Calculated properties

Cs2Hg2NpSe5 in P2/c, #13 by r²SCAN+rVV10 → number of 5p electrons per cesium atom in filled states 6.0, occupied Cs 5p band centre relative to the VBM -8.13 eV, number of 5d electrons per mercury atom in filled states 9.9, occupied Hg 5d band centre relative to the VBM -6.47 eV, number of 6d electrons per neptunium atom in filled states 2.3, number of 5f electrons per neptunium atom in filled states 4.0